Computed values

## Fe₂Si (space group P4/mmm), (101) face, t_film = 10.5 Å
BEEF-vdW results
remark: doubtful: it includes the strain energy of another functional's geometry
surface energy γ: 2.60 J/m2

## NbSe2 (space group P-6m2)
rev-vdW-DF2 results
N(E) within ~0.4 eV of E_F: 0.754 states/eV per atom

## N₂Zr₅ (space group P1̄)
r2SCAN-L results
N(E) within ~0.4 eV of E_F: 0.694 states/eV per atom

## Cu₃Ni₆SbSn₂ (space group P3̄m1)
optPBE-vdW results
calculated bandgap energy: 0.00 eV

## Al₄In₃N₈Sc (space group P3m1), point defect Pb_In (site 3 of 3), 1/9 substitution
vdW-DF-C09 results
remark: doubtful: it includes the strain energy of another functional's geometry
substitution energy E_sub: 2.34 eV

## Bi₂MgSr₂ (space group Cmc2₁), (110) face, t_film = 4.7 Å
r2SCAN meta-GGA results
EA: 2.55 eV

## As₂Ga₃InN₂ (space group Cmm2)
DFT-LDA results
N(E) within ~0.4 eV of E_F: 0.137 states/eV per atom

## Cd₂Hg₂S₅Zn (space group I4̄m2), (100) face, t_film = 8.1 Å
rev-vdW-DF2 results
E_vac − E_VBM: 5.87 eV

## CoTeS, Se substituting for S in a sheet, 1 in 12
HSE06 hybrid DFT results
substitution energy E_sub: -0.03 eV

## C₃N₆Y₂ (space group R3̄c), point defect Ti_Y, 1/8 substitution
DFT (PBEsol) results
total spin magnetic moment of the cell: 1 Bohr magnetons
highest spin magnetic moment among all atomic sites: 0.754 Bohr magnetons

## CdO₄U (space group Cmmm), (010) face, t_film = 14.1 Å
HSEsol results
calculated smallest direct gap: 3.839 eV

## S₂SnZn, point defect Cu_Zn in a sheet, 1/8 substitution
DFT (PBEsol) results
calculated widest band gap in the vicinity of the Fermi level: 1.413 eV
calculated HOMO-LUMO gap: 0.093 eV